[OFR2] Nb4Se3S5 (P3m1) (remark: doubtful: it includes the strain energy of another functional's geometry): energy relative to the Cm order with 58% unlike pairs = 1.755 meV/atom
[rVV10] C2H4N2S2 (P2_1/c): electron effective mass = 1.17 electron masses
[MACE-MPA-0 (machine-learned potential)] As1 Te1 U1 (P4/nmm): shear modulus (Hill average) = 36.27 GPa, Young's modulus (Hill average) = 92.74 GPa, elastic constant C11 = 115.4 GPa, elastic constant C12 = 64.63 GPa, elastic constant C13 = 50.57 GPa, elastic constant C33 = 81.83 GPa
[DFT (PBEsol)] Ag5FCl4 (I4/mmm): volume = 20 Å³ per atom
[EAM (force field)] Au3 Fe1 Ti4 (P4/mmm), -0.75% isotropic strain within the (110) plane: volume = 17 Å³ per atom
[r2SCAN meta-GGA] Ba3Sr2CaO6 (C2): computed smallest direct gap = 2.953 eV
[DFT (PBEsol)] Ir3 Si2 (P-3m1): density of states within about 0.2 eV of the Fermi level = 0.203 states/eV per atom
[MS0] Cd1 Cu3 Mg1 Sn1 (P6_3mc): density of states within about 0.4 eV of the Fermi level = 0.219 states/eV per atom
[LAK] La1 O6 Sn2 Ta1 (R-3): computed band gap = 3.0 eV
[HSE06 hybrid DFT] BaSr4Mg (Amm2): volume = 52 Å³ per atom
[MACE-MPA-0 (machine-learned potential)] CoPt5 (P4/mmm): formation energy = -0.1 eV per atom
[rVV10] C2H9N4Se4P (Cc): formation energy = -0.1 eV per atom
[MACE-MPA-0 (machine-learned potential)] P1 Sn1 Te2 Y4 (Imma), C2/m-ordered, unlike-pair fraction 46%: volume = 28 Å³ per atom
[rev-vdW-DF2] Ge4 Se3 Te1 (Pm): hole mass (harmonic mean over directions) = 0.345 m_e
[r2SCAN+D3(BJ)] Hf3 S2 Se2 Te2 (P3m1), +3.6% [1-100]/[0001] shear strain: density of states within about 0.2 eV of the Fermi level = 0.157 states/eV per atom, energy relative to the unstrained cell = 0.955 meV/atom, shear stress = 0.304 GPa
[HSE06+D3] C4H6O2S2 (P-1) (remark: doubtful): electron effective mass = 3.78 electron masses